At the r2SCAN meta-GGA level, epsilon-TaN [P-62m, No. 189] (+2% uniaxial strain along [1-100]) shows a mean lateral strain ε_lat of -0.493 %.

According to GGA-PBEsol, BAl3P4 [Amm2] has an average electron effective mass of 0.50 m_e.

According to HLE17, Pb2HfNbO6 [I4/mmm] has a density of states within about 0.4 eV of the Fermi energy of 0.397 states/eV per atom.

At the GGA-PBEsol level, PrTiGe [P4/nmm] (+1.6% biaxial strain in the (100) plane) (remark: doubtful) shows a magnetic moment of 0.7 Bohr magnetons per atom.

At the GGA-PBEsol level, Ag₂Ga₂Se₃S [Fmm2, No. 42] shows a density of states within about 0.2 eV of the Fermi energy of 0.046 states/eV per atom.

According to TM, MnN [I4/mmm, No. 139] (+1% biaxial strain in the (001) plane) has a density of states within about 0.4 eV of the Fermi energy of 0.384 states/eV per atom, a largest local magnetic moment (spin contribution) of 3.270 μ_B, a strain-induced change in total energy of 2.626 meV atom⁻¹ and an average in-plane stress (tensile positive) of 2.582 GPa. Experimentally, unstrained MnN (θ, tetragonally distorted rocksalt, I4/mmm) has an ordered moment of 3.3 μB (for Mn, 298 K, neutron powder diffraction).

At the PBEsol+D3(BJ) level, C₁₀Br₈ [P2₁/c, No. 14] (remark: doubtful: it includes the strain energy of another functional's geometry) shows a formation energy per atom of 0.1 eV per atom.

According to r2SCAN+D3(BJ), Sc₃Cu₃SeS₅ [P31m, No. 157] has an average electron effective mass of 0.85 m_e.